First-principles data

Ca2 Ge2 Pd5 Sn1 in P4/mbm was studied in DFT-r2SCAN, where its unscreened free-carrier plasma energy ħω_p equals 3.97 eV, its smallest principal Drude plasma energy ħω_p equals 3.11 eV, its energy of the lowest plasmon mode equals 11.38 eV, its quasi-static Q$_{LSPR}$ (−ε$_{1}$/ε$_{2}$) at 633 nm equals 0.64, its solar absorptivity of the opaque material equals 37 % and its T$_{vis}$ of a 10 nm film equals 41 %.
Ni3 Si4 Y2 Zn1 in P-4m2 was studied in DFT-r2SCAN, where its unscreened free-carrier plasma energy ħω_p equals 4.88 eV, its smallest principal Drude plasma energy ħω_p equals 3.29 eV, its energy of the lowest plasmon mode equals 17.21 eV, its solar absorptivity of the opaque material equals 45 %, its T$_{vis}$ of a 10 nm film equals 30 % and its hyperbolic bandwidth equals 0.00 eV.
Within DFT-r2SCAN, Ga3 Mg2 Rh1 in C2/c is found to have an unscreened free-carrier plasma energy ħω_p of 3.89 eV, a smallest principal Drude plasma energy ħω_p of 3.57 eV, an energy of the lowest plasmon mode of 14.34 eV, a solar absorptivity of the opaque material of 40 %, a T$_{vis}$ of a 10 nm film of 15 % and a hyperbolic bandwidth of 0.00 eV.
Within r2SCAN+rVV10, Nb2 Ni1 Se4 Te2 in C2/m is found to have an unscreened free-carrier plasma energy ħω_p of 1.95 eV, a smallest principal Drude plasma energy ħω_p of 0.61 eV, an energy of the lowest plasmon mode of 19.34 eV, a solar absorptivity of the opaque material of 60 %, a T$_{vis}$ of a 10 nm film of 40 % and a hyperbolic bandwidth of 0.00 eV.
Within DFT-r2SCAN, Hf2 Ir1 in I4/mcm is found to have an unscreened free-carrier plasma energy ħω_p of 3.55 eV, a smallest principal Drude plasma energy ħω_p of 3.16 eV, an energy of the lowest plasmon mode of 16.22 eV, a solar absorptivity of the opaque material of 43 %, a T$_{vis}$ of a 10 nm film of 26 % and a hyperbolic bandwidth of 0.00 eV.
Within DFT-r2SCAN, Ca3 Ni2 Si4 in C2/m is found to have an unscreened free-carrier plasma energy ħω_p of 3.53 eV, a smallest principal Drude plasma energy ħω_p of 2.55 eV, an energy of the lowest plasmon mode of 14.21 eV, a solar absorptivity of the opaque material of 49 %, a T$_{vis}$ of a 10 nm film of 40 % and a hyperbolic bandwidth of 0.00 eV.
Within DFT-r2SCAN, Bi1 Ni1 Te1 in Pmn2$_{1}$ is found to have an unscreened free-carrier plasma energy ħω_p of 4.30 eV, a smallest principal Drude plasma energy ħω_p of 4.01 eV, an energy of the lowest plasmon mode of 17.06 eV, a solar absorptivity of the opaque material of 40 %, a T$_{vis}$ of a 10 nm film of 18 % and a hyperbolic bandwidth of 0.00 eV.
C3 Si3 Ti4 V2 in C2/c was studied in DFT-r2SCAN, where its unscreened free-carrier plasma energy ħω_p equals 3.62 eV, its smallest principal Drude plasma energy ħω_p equals 2.67 eV, its energy of the lowest plasmon mode equals 20.41 eV, its solar absorptivity of the opaque material equals 46 %, its T$_{vis}$ of a 10 nm film equals 27 % and its hyperbolic bandwidth equals 0.00 eV.
Within DFT-r2SCAN, As1 S3 Sc6 Se2 in C2/m is found to have an unscreened free-carrier plasma energy ħω_p of 3.70 eV, a smallest principal Drude plasma energy ħω_p of 3.00 eV, an energy of the lowest plasmon mode of 18.91 eV, a quasi-static Q$_{LSPR}$ (−ε$_{1}$/ε$_{2}$) at 633 nm of 0.60, a solar absorptivity of the opaque material of 46 % and a T$_{vis}$ of a 10 nm film of 71 %.
Within DFT-r2SCAN, ScAgZnGa in F-43m is found to have an unscreened free-carrier plasma energy ħω_p of 5.09 eV, an energy of the lowest plasmon mode of 12.81 eV, a quasi-static Q$_{LSPR}$ (−ε$_{1}$/ε$_{2}$) at 633 nm of 0.15, a solar absorptivity of the opaque material of 44 %, a T$_{vis}$ of a 10 nm film of 28 % and an avg. Im ε$_{inter}$ for λ from 800 to 2500 nm of 20.
Y2PdAl8 in P4/mmm was studied in DFT-r2SCAN, where its unscreened free-carrier plasma energy ħω_p equals 5.00 eV, its smallest principal Drude plasma energy ħω_p equals 3.14 eV, its energy of the lowest plasmon mode equals 15.18 eV, its solar absorptivity of the opaque material equals 41 %, its T$_{vis}$ of a 10 nm film equals 16 % and its hyperbolic bandwidth equals 0.00 eV.
Nb1 Ta14 Ti1 in Cmmm was studied in DFT-r2SCAN, where its unscreened free-carrier plasma energy ħω_p equals 6.43 eV, its smallest principal Drude plasma energy ħω_p equals 5.97 eV, its energy of the lowest plasmon mode equals 21.51 eV, its quasi-static Q$_{LSPR}$ (−ε$_{1}$/ε$_{2}$) at 633 nm equals 0.74, its solar absorptivity of the opaque material equals 32 % and its T$_{vis}$ of a 10 nm film equals 45 %.
Ti2PdC in R-3m was studied in DFT-r2SCAN, where its unscreened free-carrier plasma energy ħω_p equals 3.81 eV, its smallest principal Drude plasma energy ħω_p equals 2.88 eV, its energy of the lowest plasmon mode equals 10.73 eV, its solar absorptivity of the opaque material equals 46 %, its T$_{vis}$ of a 10 nm film equals 31 % and its hyperbolic bandwidth equals 0.00 eV.
Within DFT-r2SCAN, Fe4 Ni1 Pt5 in P4/mmm is found to have an unscreened free-carrier plasma energy ħω_p of 6.50 eV, a smallest principal Drude plasma energy ħω_p of 5.53 eV, an energy of the lowest plasmon mode of 23.29 eV, a solar absorptivity of the opaque material of 35 %, a T$_{vis}$ of a 10 nm film of 15 % and a hyperbolic bandwidth of 0.00 eV.
Within DFT-r2SCAN, Ba3In8Sn3 in Immm is found to have an unscreened free-carrier plasma energy ħω_p of 3.49 eV, a smallest principal Drude plasma energy ħω_p of 3.07 eV, an energy of the lowest plasmon mode of 10.76 eV, a quasi-static Q$_{LSPR}$ (−ε$_{1}$/ε$_{2}$) at 633 nm of 0.32, a solar absorptivity of the opaque material of 32 % and a T$_{vis}$ of a 10 nm film of 19 %.
Ca2 Ga4 Mg1 Pd3 in P-4m2 was studied in DFT-r2SCAN, where its unscreened free-carrier plasma energy ħω_p equals 5.44 eV, its smallest principal Drude plasma energy ħω_p equals 3.71 eV, its energy of the lowest plasmon mode equals 12.67 eV, its quasi-static Q$_{LSPR}$ (−ε$_{1}$/ε$_{2}$) at 633 nm equals 1.9, its solar absorptivity of the opaque material equals 24 % and its T$_{vis}$ of a 10 nm film equals 44 %.